First-principles data

Compound & System & Method & Remark & NQCC C_Q for ¹⁷O [MHz] \\
\hline
amorphous InGaZnO$_4$ quenched at 270 K/ps & O atom (bonded to 1 In, 1 Ga and 1 Zn; 1.53 Å from the defect) at interstitial H (charge +1; as a hydroxyl; nearest metals In at 2.4 Å, In at 2.6 Å, Zn at 2.8 Å, Zn at 2.8 Å and Ga at 2.8 Å) & HSE06 on r2SCAN geometries & such values missed their lab check; a learned potential made the glass & 2.08 \\